DFT results

Al1 Ir1 Mo1(100) slab (Imma), 13.7 Å thin film by hybrid DFT (HSE06) (remark: doubtful: it includes the strain energy of another functional's geometry) => surface energy σ 1.93 J/m²